Simulation summary

an isolated pair of neutral Pd and Sb atoms, lowest electronic state found, relative to the separate atoms by scalar-relativistic ωB97M-V (remark: not checked against measurements) => energy relative to the separated atoms at R = 1.4 Å 44.86 eV, energy relative to the separated atoms at R = 1.5 Å 28.09 eV, energy relative to the separated atoms at R = 1.6 Å 17.26 eV, energy relative to the separated atoms at R = 1.8 Å 5.657 eV, energy relative to the separated atoms at R = 2 Å 0.912 eV, energy relative to the separated atoms at R = 2.2 Å -0.856 eV
bare Mo(110) surface, tetrakis(dimethylamido)hafnium adsorbed on a full inhibitor layer of acetic acid (bound by AcOH → C2H3O* + O* + ½ H2; 3.9 per nm²), less one molecule per cell,, 1.54 nm² cell by transition-state theory on r2SCAN+rVV10 (remark: not checked against measurements; with estimated vibrations) => Arrhenius activation energy for molecular desorption (250 °C) 1.86 eV, log10 of the frequency factor for molecular desorption in s⁻¹ at 250 °C 23.1, log10[k$_{des}$,mol (s⁻¹)] at 150 °C 0.9, log10[k$_{des}$,mol (s⁻¹)] at 250 °C 5.2, log10[k$_{des}$,mol (s⁻¹)] at 350 °C 8.0
low quartz (SiO$_{2}$), $\mathrm{F_{O}}$-$\mathrm{F_{O}}$ complex, charge -1, spin 1/2, about C1 symmetry, nucleus: Si with 3 O at 1.65 to 1.68 Å and 1 Si at 2.35 Å, 2.35 Å from the atom with the most spin by hybrid DFT (HSE06) (remark: this charge is never the stable one; the isotropic part lacks core polarization) => ²⁹Si A-tensor principal component of least magnitude -497 MHz, median-magnitude eigenvalue of A(²⁹Si) -509 MHz, largest-magnitude principal value of the ²⁹Si hyperfine tensor -577 MHz
amorphous InGaZnO4 (cooled at 270 K/ps), O atom (bonded to 3 In and 1 Ga; 2.80 Å from the defect) at an O vacancy holding two H (charge 0; as two H on metals; the missing O was bonded to 1 In, 1 Ga and 2 Zn; nearest metals Ga at 1.8 Å, Zn at 2.0 Å, In at 2.2 Å, Zn at 2.3 Å and In at 3.6 Å) by DFT (r2SCAN) (remark: such values missed their lab check; a learned potential made the glass) => electric quadrupole coupling constant C_Q of the O-17 nucleus 2.39 MHz, quadrupolar asymmetry 0.55
wz-GaN alloyed with As at an anion fraction of 2.08%, stress-free, Ga48N47As cell by DFT-PBEsol (remark: not checked against measurements) => longitudinal sound velocity v$_{33}$^D 7.85 km/s
O-covered Ir(111) (0.25 ML, fcc sites, 2×2), surface Ir atom (bonded to 9 Ir, and to 2 C of the adsorbate; 1.1 Å below the adsorbate-free surface's top heavy atom; one of 2 alike) beside the adsorbed product of the step RuCp2 → Ru(C5H5)* + C5H5*, coverage 0.98 per nm² by r2SCAN ΔSCF on r2SCAN+rVV10 geometries (remark: its lab check passed, but had no case like this; the product may have lower forms) => Ir 4f7/2 core-level binding energy relative to E$_{F}$ (calibrated against one experimental peak) 60.58 eV, ΔE$_{B}$(Ir 4f7/2) relative to the substrate line -0.23 eV, initial-state component of the Ir 4f7/2 binding energy shift with respect to the substrate line -0.43 eV, final-state component of the Ir 4f7/2 CLS (referenced to the substrate line) 0.20 eV
XeF$_{2}$/Si(111):H, with each top-layer Si bonded to a single H, coverage 0.87 per nm², intact by rev-vdW-DF2//r2SCAN+rVV10 (remark: not checked against measurements; at best metastable, as a reacted form is lower in r2SCAN+rVV10) => adsorption energy, defined as E(adsorbate/surface) − E(surface) − E(free adsorbate) -0.19 eV
reaction H2* → 2 H* on Mo/Si-terminated tetragonal MoSi2(110) by r2SCAN+rVV10//rev-vdW-DF2 (remark: not checked against measurements) => reaction energy E$_{rxn}$, non-interacting separate adsorbates 0.21 eV